Calculated properties

[DFT (r2SCAN)] ScTaGe4 (space group Amm2), (100) surface (remark: on (100), next to Ta): barrier to splitting adsorbed H2 in r2SCAN = 0.33 eV, transition-state energy for splitting H2 in r2SCAN = -0.20 eV